Simulation summary

Within r²SCAN, orthorhombic CrNiV6 (Cmmm) is found to have a spectral width of the hyperbolic regime of 0.00 eV and an average interband ε₂ between 800 and 2500 nm of 72. orthorhombic Ag5Ge2Sr (Immm) was studied in r²SCAN, where its spectral width of the hyperbolic regime equals 0.00 eV and its average interband ε₂ between 800 and 2500 nm equals 25. monoclinic AlS5Y6 (C2/m) was studied in r²SCAN, where its spectral width of the hyperbolic regime equals 0.00 eV and its average interband ε₂ between 800 and 2500 nm equals 12. Within r²SCAN, ScHf2Pd9 (P4/mmm) is found to have a spectral width of the hyperbolic regime of 0.00 eV and an average interband ε₂ between 800 and 2500 nm of 4.4. Within r2SCAN+rVV10, tetragonal Ba2Bi5Pd (I4mm) is found to have a spectral width of the hyperbolic regime of 0.00 eV and an average interband ε₂ between 800 and 2500 nm of 43. orthorhombic Ag2LaY2 (Cmcm) was studied in r²SCAN, where its spectral width of the hyperbolic regime equals 0.00 eV and its average interband ε₂ between 800 and 2500 nm equals 37. Within r²SCAN, LaY2In6 (P6/mmm) is found to have a spectral width of the hyperbolic regime of 0.00 eV and an average interband ε₂ between 800 and 2500 nm of 35. tetragonal Ga3La2Pt4Zn (P-4m2) was studied in r²SCAN, where its spectral width of the hyperbolic regime equals 0.00 eV and its average interband ε₂ between 800 and 2500 nm equals 39. Within r²SCAN, tetragonal GaLaMg2Pt (I4mm) is found to have a spectral width of the hyperbolic regime of 0.00 eV and an average interband ε₂ between 800 and 2500 nm of 33. tetragonal GeLaOPt (P4/nmm) was studied in r²SCAN, where its spectral width of the hyperbolic regime equals 1.22 eV and its average interband ε₂ between 800 and 2500 nm equals 6.8. orthorhombic La2PdSn6 (Amm2) was studied in r²SCAN, where its spectral width of the hyperbolic regime equals 0.00 eV and its average interband ε₂ between 800 and 2500 nm equals 40. Within r²SCAN, tetragonal Ca3ScZn4 (P4/mmm) is found to have a spectral width of the hyperbolic regime of 0.00 eV and an average interband ε₂ between 800 and 2500 nm of 28.